Q: What does DFT (LDA) give for indium-site cadmium (Cd_In) (site 1 of 3) in In3Ga3P2Sb4 (Cm, No. 8) (1 of 9 replaced)?
A: The near-Fermi-level density of states (DOS, window half-width ≈ 0.4 eV) is 0.162 states/eV per atom.